First-principles data

Task: estimate the r2SCAN ΔSCF on r2SCAN+rVV10 geometries result for a C atom (in C2H5Zn; bonded to 3 H and C) of reacted ZnEt2 (split into C2H5Zn (on Al) and C2H5 (on Al)) on uncovered (111) face of aluminum (coverage 0.91 per nm²) (remark: not checked against measurements; other products may be lower).
Answer: initial-state part of the C 1s shift (relative to C bonded to 3 H and C in gaseous ZnEt2, after adding the adsorbate-free surface's work function) 0.04 eV

Task: estimate the r2SCAN ΔSCF on r2SCAN+rVV10 geometries result for a C atom (bonded to H, O and C) of intact adsorbed benzaldehyde on hydroxylated m-HfO2(-111) with terminal and bridging OH coverages of 2.3 and 2.3 nm⁻² (coverage 0.76 per nm²) (remark: not checked against measurements).
Answer: initial-state part of the C 1s shift (relative to C bonded to H, O and C in gaseous benzaldehyde) 1.69 eV

Task: estimate the r2SCAN ΔSCF on r2SCAN+rVV10 geometries result for a C atom (bonded to 2 O, and to Si of the surface) of intact adsorbed CO2 on unpassivated silicon (100) in the p(2×2) tilted-dimer structure (coverage 0.85 per nm²) (remark: not checked against measurements).
Answer: initial-state contribution to the C 1s core-level shift relative to C bonded to 2 O in gas-phase CO2 -1.30 eV

Task: estimate the r2SCAN ΔSCF on r2SCAN+rVV10 geometries result for a C atom (in C11H24HfN3, which has no bond to the surface; bonded to 3 H and N; 3.9 Å above the adsorbate-free surface's top heavy atom) of reacted HfCp(NMe2)3 (turned into C11H24HfN3 (with H from the slab, with no bond to the surface)) on ruthenium (0001) bearing a complete H adlayer in the fcc positions (coverage 0.99 per nm²) (remark: not checked against measurements; other products may be lower).
Answer: initial-state part of the C 1s shift (relative to C bonded to 3 H and N in gaseous HfCp(NMe2)3, after adding the adsorbate-free surface's work function) 1.97 eV

Task: estimate the PBEsol ΔSCF on HSE06 geometries result for a C atom (bonded to 1 C at 1.57 Å and 3 Si at 1.92 to 1.95 Å; 1.6 Å from the defect's centre; 1.3 Å into the 4H-SiC from the interface at the Si face (0001) of 4H-SiC) at a C dangling bond (backed by three C, a C on a Si site of the top layer) (charge 0; spin moment 1 μB; 1.1 Å into the 4H-SiC from the interface at the Si face (0001) of 4H-SiC) in a stack of SiO2/4H-SiC stack with (0001) and (000-1) interfaces (model 4) (remark: atoms' shifts narrowly missed their lab check; one small model of the interface).
Answer: initial-state component of the C 1s binding-energy shift, referenced to the average peak position inside pristine 4H-SiC 0.74 eV and core-hole relaxation contribution to the C 1s chemical shift vs. the defect-free 4H-SiC interior average 0.09 eV

Q: What does r2SCAN ΔSCF on r2SCAN+rVV10 geometries give for a C atom (bonded to 3 H and C; one of 3 alike) of intact adsorbed AlEt3 on pristine NiAl(110) (coverage 1.08 per nm²) (remark: not checked against measurements)?
A: The initial-state part of the C 1s shift (relative to C bonded to 3 H and C in gaseous AlEt3, after adding the adsorbate-free surface's work function) is 0.46 eV.

Task: estimate the r2SCAN ΔSCF result for the vacancy-C pair (V_O–C_O) in corundum (Al2O3) (charge 0, atom: C with 4 Al at 1.87 to 1.99 Å, part of the defect) (remark: such values missed their lab check).
Answer: initial-state contribution to the C 1s core-level shift relative to substitutional C on the Al site in charge state +1 -10.99 eV

Task: estimate the r2SCAN ΔSCF on r2SCAN+rVV10 geometries result for a C atom (bonded to 3 H and C) of intact adsorbed acetic acid on bare Si0.5Ge0.5(100), with buckled dimers (p(2×2)) (coverage 0.82 per nm²) (remark: not checked against measurements; one random arrangement of the alloy).
Answer: C 1s chemical shift in the initial-state approximation, referenced to carbon bonded to 3 H and one C in the free AcOH molecule 1.50 eV

Task: estimate the r2SCAN ΔSCF on r2SCAN+rVV10 geometries result for a C atom (bonded to H, 2 C and Zr; one of 5 alike) of intact adsorbed ZrCp(NMe2)3 on adsorbate-free (111) surface of CoSi2 with Si/Co/Si as its top three atomic layers (coverage 0.91 per nm²) (remark: not checked against measurements).
Answer: initial-state part of the C 1s shift (relative to C bonded to H, 2 C and Zr in gaseous ZrCp(NMe2)3, after adding the adsorbate-free surface's work function) 2.13 eV

Task: estimate the r2SCAN ΔSCF on r2SCAN+rVV10 geometries result for a C atom (in C4H10Ga; bonded to 3 H and C; C-C 1.53 Å) of reacted GaEt3 (split into C4H10Ga (on Mo) and C2H5 (on Mo)) on uncovered (110) face of molybdenum (coverage 0.89 per nm²) (remark: not checked against measurements; other products may be lower).
Answer: initial-state part of the C 1s shift (relative to C bonded to 3 H and C in gaseous GaEt3, after adding the adsorbate-free surface's work function) 0.81 eV

Q: What does r2SCAN ΔSCF on r2SCAN+rVV10 geometries give for a C atom (bonded to 2 H, O and C; one of 4 alike) of intact adsorbed Si(OEt)4 on bare Rh(111) (coverage 1.01 per nm²) (remark: not checked against measurements)?
A: The initial-state part of the C 1s shift (relative to C bonded to 2 H, O and C in gaseous Si(OEt)4, after adding the adsorbate-free surface's work function) is 2.09 eV.

Q: What does r2SCAN ΔSCF give for the Ge-C pair (Ge_Ga–C_O) in monoclinic Ga2O3 (charge -1, on the O site with 4 Ga at 1.87 to 2.07 Å and the Ga site with 4 O at 1.84 to 1.87 Å, atom: C with 1 Ge at 1.82 Å and 3 Ga at 1.95 to 1.98 Å, part of the defect) (remark: such values missed their lab check)?
A: The initial-state C 1s binding-energy shift with respect to the C interstitial with charge +4 is -9.95 eV.

Q: What does r2SCAN ΔSCF on r2SCAN+rVV10 geometries give for a C atom (bonded to 2 O and C) of intact adsorbed acetic acid on dried amorphous SiO2 substrate with exposed, strained silicon sites and 1.4 × 10¹⁴ free OH groups per cm² (coverage 0.69 per nm²) (remark: not checked against measurements; one small patch, and a learned potential made the glass; the surface is metastable, as it has a lower form; at best metastable, as a reacted form is lower)?
A: The C 1s chemical shift in the initial-state approximation, referenced to carbon bonded to 2 O and one C in the free AcOH molecule is 2.48 eV.

Q: What does r2SCAN ΔSCF on r2SCAN+rVV10 geometries give for a C atom (bonded to 3 H and C) of intact adsorbed (1,3-cyclohexadiene)(methylcyclopentadienyl)iridium on O-covered Ir(111) (0.25 ML, fcc sites, 2×2) (coverage 0.98 per nm²) (remark: not checked against measurements)?
A: The initial-state part of the C 1s shift (relative to C bonded to 3 H and C in gaseous Ir(MeCp)(chd), after adding the adsorbate-free surface's work function) is 2.09 eV.

Task: estimate the r2SCAN ΔSCF on r2SCAN+rVV10 geometries result for a C atom (bonded to 2 H, O and C) of intact adsorbed BuOH on pristine TiN(100) (coverage 0.86 per nm²) (remark: not checked against measurements).
Answer: initial-state part of the C 1s shift (relative to C bonded to 2 H, O and C in gaseous BuOH, after adding the adsorbate-free surface's work function) 0.81 eV

Task: estimate the r2SCAN ΔSCF on r2SCAN+rVV10 geometries result for a C atom (bonded to 2 C and N) of intact adsorbed aniline on pristine GaN(10-10) (coverage 1.01 per nm²) (remark: not checked against measurements).
Answer: initial-state part of the C 1s shift (relative to C bonded to N and 2 C in gaseous aniline) 1.72 eV